Calculated properties

Q: What does HSEsol give for Ca2Ni2O5 (space group P4/mmm) ((110)-plane biaxial strain: +1.2%)?
A: The elastic strain energy is 3.118 meV/atom and the average in-plane stress (tensile positive) is 3.884 GPa.

Task: estimate the PET-OMAD-S (machine-learned potential) result for Ga4AlAs2Sb3 (space group Imm2) (+2% biaxial strain in the (100) plane, other dimensions held).
Answer: elastic strain energy 8.205 meV/atom and average in-plane stress (tensile positive) 2.420 GPa

Task: estimate the EAM (force field) result for Co2PtNi (space group Amm2) ((100)-plane biaxial strain: -4.5%).
Answer: elastic strain energy 58.76 meV/atom and average in-plane stress (tensile positive) -20.11 GPa

Q: What does rigid-ion Morse (force field) give for ordered Zr0.75Ti0.25O2 (space group I-42m) ((001)-plane biaxial strain: +0.8%)?
A: The elastic strain energy is 2.732 meV/atom and the average in-plane stress (tensile positive) is 4.814 GPa.

Q: What does SevenNet-l3i5 (machine-learned potential) give for Ru2Ir9Co (space group P4/mmm) (+1% biaxial strain in the (100) plane, other dimensions held)?
A: The elastic strain energy is 6.041 meV/atom and the average in-plane stress (tensile positive) is 6.607 GPa.

Task: estimate the PET-MAD-S 1.6 (machine-learned potential) result for Ta7Cu6 (space group R-3m) ((0001)-plane biaxial strain: +1.5%).
Answer: elastic strain energy 7.411 meV/atom and average in-plane stress (tensile positive) 5.099 GPa

Task: estimate the GGA-PBEsol result for zircon-type ZrSiO4 (+2% biaxial (110) strain at constant perpendicular cell length).
Answer: elastic strain energy 13.51 meV/atom and average in-plane stress (tensile positive) 9.641 GPa

Q: What does r²SCAN give for antiperovskite Li3SeH ((111)-plane biaxial strain: +0.5%)?
A: The elastic strain energy is 0.073 meV/atom and the average in-plane stress (tensile positive) is 0.457 GPa.